Calculated properties

r2SCAN meta-GGA gives the asymmetric 82° grain boundary (2 -1 -3)/(-3 1 -16) in Os2Al3-type Ru2Al3 an excess volume per area of 0.34 Å, a shortest Al-Al distance of 2.41 Å, a shortest Al-Ru distance of 2.31 Å and a shortest Ru-Ru distance of 2.67 Å. r2SCAN meta-GGA predicts that the asymmetric 35.4° grain boundary (1 -4 1)/(-11 -4 5) (Σ27) in CsCl-type IrAl has an excess volume per area of 0.54 Å, a shortest Al-Al distance of 2.65 Å, a shortest Al-Ir distance of 2.35 Å and a shortest Ir-Ir distance of 2.71 Å. r2SCAN meta-GGA predicts that the asymmetric 21.8° grain boundary (1 -5 3)/(1 -17 5) (Σ21) in fluorite NiSi2 has an excess volume per area of 0.26 Å, a shortest Si-Si distance of 2.23 Å, a shortest Si-Ni distance of 2.20 Å and a shortest Ni-Ni distance of 2.44 Å. r2SCAN meta-GGA predicts that fcc Cu [111]-tilt asymmetric GB (-1 7 -6)/(-2 3 -1) (33.3°) has an excess volume per area of 0.20 Å and a shortest Cu-Cu distance of 2.30 Å. r2SCAN meta-GGA predicts that the asymmetric 71° grain boundary (0 -1 1)/(2 -3 1) in δ-Ni2Si has an excess volume per area of 0.10 Å, a shortest Si-Si distance of 2.49 Å, a shortest Si-Ni distance of 2.20 Å and a shortest Ni-Ni distance of 2.41 Å. r2SCAN meta-GGA gives the asymmetric 50.1° grain boundary (2 -3 0)/(-2 8 -7) (Σ39) in CsCl-type RhAl an excess volume per area of 0.47 Å, a shortest Al-Al distance of 2.61 Å, a shortest Al-Rh distance of 2.35 Å and a shortest Rh-Rh distance of 2.59 Å. r2SCAN meta-GGA gives the asymmetric 90° grain boundary (-2 -2 1)/(1 2 -2) in C49 ZrSi2 (remark: nearly the same lattice carries on across it, as at a twin) an excess volume per area of 0.11 Å, a shortest Si-Si distance of 2.34 Å, a shortest Si-Zr distance of 2.59 Å and a shortest Zr-Zr distance of 2.98 Å. r2SCAN meta-GGA predicts that the asymmetric (0 1 -3)/(0 2 -1) GB (θ = 44°) in NiSi with the MnP structure has an excess volume per area of 0.07 Å, a shortest Si-Si distance of 2.37 Å, a shortest Si-Ni distance of 2.21 Å and a shortest Ni-Ni distance of 2.51 Å.